Calculated properties

| crystal | symmetry | case | theory | defect formation energy [eV] |
|---|---|---|---|---|
| LaMnTi2O6 | Pmc21 | neutral O vacancy, O-rich | DFT (r2SCAN) | 5.41 |
| ordered In₀.₅Al₀.₅N | Pna2₁ | neutral N vacancy, N-rich growth conditions | DFT (r2SCAN) | 3.05 |
| KHf2N3 | P63/mmc | neutral N vacancy, N-rich | DFT (r2SCAN) | 4.29 |
| Li₄Mg₂SiSe₂ | P3̄m1 | neutral Se vacancy, Se-rich growth conditions | DFT (r2SCAN) | 4.84 |